First-principles data

| Crystal | Symmetry | Theory | Result |
|---|---|---|---|
| CsNaMnCl₄Br₂ | #119 | DFT (r2SCAN) | largest spin moment on one atom 3.131 μB |
| AgAuSrO₂ | #15 | LAK | hole mass (harmonic mean over directions) 0.600 m_e |